r2SCAN hyperfine tensor gives NV⁻ in diamond (ε = (+2, +2, −1)%) a ¹³C dipolar hyperfine coupling b at C1 of 28.5 MHz. r2SCAN hyperfine tensor gives the NV⁻ center in 3C-SiC with Ge at the cap site and Sn at both the side and back sites under (0, +2, +2)% strain a ¹³C dipolar hyperfine coupling b at C1 of 20.0 MHz. r2SCAN hyperfine tensor gives charge-neutral OV in 3C-SiC with germanium in the cap position and carbon in the back position at an applied strain of (−0.1, −1.5, +2)% a ¹³C dipolar hyperfine coupling b at C1 of 32.5 MHz.